First-principles data

Q: What does r²SCAN give for Ca2Ga3Ge in Pmm2?
A: The shear modulus of elasticity is 43 GPa and the Young's modulus (Y) is 103 GPa.